formula; space group; system; functional; remark; result
zinc-blende BP; -; substitutional Ta impurity at the B site, neutral charge state, spin moment 2 μB, defect density 1×10²⁰ cm⁻³, within the RTA at 300 K; HSE06 (partly with r2SCAN force constants) + T-matrix and Boltzmann transport; "the same calculation in r2SCAN missed its lab check; leaves out scattering by the defect's spin or reorientation; from a small supercell, whose images affect the defect strongly"; "frequency at which the cumulative κL reaches 50% of its total 5.8 THz; mean free path below which phonons carry 50% of the heat 78 nm"
CsCl-type YAg; -; -; PBEsol + Boltzmann transport with electron-phonon scattering; the same calculation in r2SCAN missed its lab check on Hall coefficients for a constant mean free path; "295 K ordinary Hall coeff. (low field, − for electrons, + for holes) 1.80 ×10⁻¹⁰ m³/C; phonon-limited Hall mobility μH at 295 K 10 cm²/(V s)"
amorphous In-Ga oxide (In:Ga = 2:1); -; "O atom (bonded to 2 In and 2 Ga; 2.71 Å from the defect) at an O vacancy (charge 0; the missing O was bonded to 1 In and 2 Ga; nearest metals Ga at 2.0 Å, In at 2.1 Å, Ga at 2.3 Å, In at 2.4 Å and In at 3.2 Å)"; HSE06 on r2SCAN geometries; "such values missed their lab check; a learned potential made the glass"; C_Q (e²qQ/h) of ¹⁷O 3.90 MHz
Pca2₁ ZrO2 with 3.12% Te on the cation sites; -; fully relaxed, one Zr31TeO64 SQS, uniform shift-across (SA) switching path through Pbcm, O passing through the cation planes; HSE06 on r2SCAN+rVV10 geometries; not checked against measurements; ferroelectric switching energy barrier 168.5 meV per formula unit
clean Si(001)-(2×1) surface; -; reaction SiHCl3(g) → SiCl3* + H* (dissociative adsorption) at the two atoms of one dimer (bare Si and bare Si), 2.36 nm² surface cell; r2SCAN+rVV10; this method missed its lab check on barriers; "activation barrier from the adsorbed state 0.33 eV; ΔE‡ measured from the infinitely separated reactants -0.08 eV; reverse activation barrier Ea(rev) 2.41 eV; effective energy barrier (largest climb from any state to any later state on the path) 0.33 eV"
clean (110) surface of tungsten; -; "reaction Ru(EtCp)2 → C14H17Ru* + H* (by C-H scission; Ru(EtCp)2 = bis(ethylcyclopentadienyl)ruthenium) at a full inhibitor layer of ethanol (bound by EtOH → C2H5O* + ½ H2; 6.7 per nm²), 1.48 nm² supercell"; r2SCAN+rVV10; an unconfirmed saddle; "Bader partial charge on the reacting C atom in the transition-state structure -0.23 e; Bader partial charge on the reacting H atom in the transition-state structure -0.19 e"
wurtzite AlN with La on 33.3% of the cation sites; -; (0001) film at -1% biaxial strain, one quasi-random Al32La16N48 cell, single domain; LDA; the same calculation in r2SCAN+rVV10 missed its lab check; effective d33 of a film clamped by its substrate, along the film normal 4.80 pm/V
periodic (110) heterostructure of rutile-structured TiO2 and ZrO2; -; layers alternately 2 and 2 cation planes thick, unstressed P-1 cell, parent rutile coordinate system with a ≤ b; LDA; not checked against measurements; "lattice parameter a 4.704 Å; length of lattice vector b 4.713 Å; cell length c 3.106 Å; volume per formula unit 34.41 Å^3; max. cell-angle deviation from 90° 1.5 °"
interstitial O at the Σ9 (221)[1-10] symmetric tilt grain boundary in fluorite CoSi2; -; 1 solute atom per 1.27 nm²; r²SCAN; not checked against measurements; ΔE_seg for the preferred segregation site, vs an interstitial site in bulk CoSi2 (<0 = bound) -1.18 eV
a-InGaZnO4 (low density, 5.24 g/cc); -; O atom (bonded to 2 In and 2 Zn at 2.01 to 2.20 Å), quenched structure 4, no defects; LAK on r2SCAN geometries; "such values missed their lab check; a learned potential made the glass"; C_Q (e²qQ/h) of ¹⁷O 2.86 MHz
amorphous In-Ga-Zn-O (In:Ga:Zn = 10:1:1); -; O atom (bonded to 2 In and 1 Ga at 1.81 to 2.16 Å), quenched structure 4, no defects; r2SCAN with semicore states; "such values missed their lab check; a learned potential made the glass"; C_Q (e²qQ/h) of ¹⁷O 4.12 MHz
gas-phase reaction Zr(GeH3)Cl3 → ZrCl3 + GeH3; -; -; ωB97M-V//PBE0-D3(BJ); not checked against measurements; "bond dissociation enthalpy (BDE) at 298 K 218.1 kJ/mol; reaction Gibbs energy, ΔrG, at T = 298 K and p = 1 bar 172 kJ/mol; reaction Gibbs energy, ΔrG, at T = 500 K and p = 1 bar 139 kJ/mol; reaction Gibbs energy, ΔrG, at T = 700 K and p = 1 bar 107 kJ/mol"
amorphous SiCN:H with a hydrogen content of 39 at.% (simulation cell Si36N22C28H54); -; reaction Si-CH3 + H2S → Si-SH + CH4 of one molecule with one Si-CH3 bond, at one 1.87 Å bond picked as typical, with the attacked Si bonded to 1 H and 3 C, and the leaving C to 3 H and 1 Si at angles of 105°, 113° and 114° to the bond, at the transition state; r2SCAN+rVV10; "the glass is a bond-switching model; the highest of 2 saddles"; "imaginary frequency (rest of the glass fixed) 29 cm⁻¹; distance between the attacked Si and the leaving C 2.47 Å; Si(attacked)–S(molecule) distance 3.86 Å; r(S_mol···H_transferred) 2.33 Å; C···H distance (leaving atom to transferred atom) 1.13 Å"
amorphous In-Ga-Zn oxide (In:Ga:Zn = 1:1:2); -; "Ga atom (with a share of the trapped electrons; neighbours O at 1.86, 1.92 and 1.96 Å; nearest metal Zn at 2.57 Å; 1.54 Å from the defect) at an O vacancy (charge 0; the missing O was bonded to 1 Ga and 2 Zn; nearest metals Ga at 1.5 Å, Zn at 1.6 Å, Zn at 2.0 Å, Zn at 3.5 Å and Zn at 3.6 Å)"; HSE06 ΔSCF on r2SCAN geometries; "not checked against measurements; a learned potential made the glass"; Ga 2p XPS binding energy shift vs. the mean over Ga atoms in the defect-free film -0.23 eV
wurtzite AlN(0001) capacitor with short-circuited Ta(111) electrodes; -; MFM stack with abrupt interfaces, single-domain FE of 8 cation layers, BCC tantalum strained to the FE lattice; PBEsol on r2SCAN+rVV10 geometries; "not checked against measurements; an electrode reconstructed"; normal component of the electric field within the film (negative if directed against the polarisation) 0.4 MV/cm
amorphous In-Ga-Zn oxide (In:Ga:Zn = 5:1:3); -; O atom (bonded to 2 In and 2 Zn at 1.98 to 2.24 Å), defect-free, quenched sample 4; r2SCAN with semicore states; "such values missed their lab check; a learned potential made the glass; the sign means little, as η is near 1"; C_Q (e²qQ/h) of ¹⁷O 1.55 MHz
the reaction Ta(CH3)2Cl* → Ta(CH3)Cl* + CH3* on N-terminated ε-TaN(10-11); -; -; harmonic transition-state theory on optB88-vdW//rev-vdW-DF2; the same calculation in rev-vdW-DF2 missed its lab check on barriers; "log10 of the forward rate coefficient in s⁻¹ at 200 °C 10.8; log10 of the forward rate coefficient in s⁻¹ at 300 °C 11.2; log10 of the forward rate coefficient in s⁻¹ at 400 °C 11.5; log10(k_rev/s⁻¹) at 300 °C, per site at unit coverages 6.6"
hexagonal lanthanum zirconium antimonide La3ZrSb5; P63/mcm; after r2SCAN structural relaxation; LAK + Boltzmann transport with a constant mean free path; "the same calculation in r2SCAN missed its lab check; without dispersion, so weakly bound layers or chains may lie too far apart; may not be converged; so anisotropic that a polycrystal's value can lie far from the mean"; "Hall carrier density at 295 K from the absolute value of the average Hall coefficient 0.874 ×10²² cm⁻³; μH/λ at 295 K (mean free path λ in nm) 2.07 cm²/(V s)"
adsorbed BBB on the Si-terminated (011) surface of MnP-type RhSi (axis convention b < a < c); -; -; rev-vdW-DF2; -; "Bader charge on the adsorbate (net) -1.07 e; adsorbate-induced work function change, one adsorbate per 1.58 nm² 0.12 eV; maximum harmonic vibrational wavenumber of the adsorbate 1075 cm⁻¹"
magnesium replacing one silicon atom in the topmost atomic plane of the cobalt/silicon-terminated (100) surface of CoSi; -; -; r2SCAN+rVV10 on rescaled rev-vdW-DF2 geometries; "the same calculation in rev-vdW-DF2 missed its lab check on pure metals; the slab may have a lower magnetic state"; energy change on moving the impurity to this site from an equivalent site 4.4 Å below the surface -0.60 eV
Rh(acac)3 on Rh(111) precovered with 15.9 × 10¹⁴ Si atoms/cm²; -; 1.57 nm² cell, acac: acetylacetonate; optB88-vdW//rev-vdW-DF2; the same calculation in rev-vdW-DF2 missed its lab check on clean surfaces; adsorption energy E_ads (negative = bound) -0.85 eV
AlN(0001), with NH2 on three in four of the top Al atoms and NH3 on the rest; -; band of the umbrella of NH3 bonded to Al (3 modes per cell), 1.0 nm² cell; r2SCAN+rVV10; the slab has an unscreened polarization field; "intensity-weighted band center in the harmonic approximation 1273 cm⁻¹; harmonic vibrational frequency upon H-to-D isotopic substitution 966 cm⁻¹"
Ru(0001) fully covered with fcc-site H; -; "C atom (in C11H24HfN3, which has no bond to the surface; bonded to H, 2 C and Hf; one of 5 alike) of reacted HfCp(NMe2)3 (turned into C11H24HfN3 (with H from the slab, with no bond to the surface)), surface coverage 0.99 nm⁻²"; r2SCAN ΔSCF on r2SCAN+rVV10 geometries; "not checked against measurements; other products may be lower; the hole is probably overscreened in this small cell; a charge-transfer final state, so the main line may lie higher"; "core-level C 1s binding-energy shift (relative to C bonded to H, 2 C and Hf in gaseous HfCp(NMe2)3, after adding the adsorbate-free surface's work function) 0.82 eV; final-state (screening) part of the C 1s shift (relative to C bonded to H, 2 C and Hf in gaseous HfCp(NMe2)3, after adding the adsorbate-free surface's work function) -1.50 eV"
cubic SiC (3C, F-43m) with 6.25% of the silicon atoms replaced by phosphorus (3.0×10²¹ cm⁻³); -; without spin-orbit coupling, periodic arrangement of neutral dopant atoms, undoped bulk r2SCAN cell dimensions; LAK on r2SCAN geometries; the same calculation in HSE06 missed its lab check; calculated change in the gap between the host-like VBM and CBM on doping -0.072 eV